Task: estimate the r2SCAN meta-GGA result for SrTlGaP2 (C2/m).
Answer: maximum zone-centre vibrational frequency of the computational cell 312.2 cm-1 and ΔH_mix relative to SrGa2P2 (R-3m) and SrTl2P2 (R-3m) -6.055 meV atom⁻¹

Q: What does SevenNet-l3i5 (machine-learned potential) give for NbNiGa (F-43m)?
A: The maximum zone-centre vibrational frequency of the computational cell is 249.1 cm-1.

Task: estimate the HSE06 hybrid DFT result for FeRuPt4 (Cmmm) (remark: doubtful).
Answer: maximum zone-centre vibrational frequency of the computational cell 250.9 cm-1

Q: What does MEAM (force field) give for Ni5Co (P2/m, no. 10)?
A: The maximum zone-centre vibrational frequency of the computational cell is 320.8 cm-1.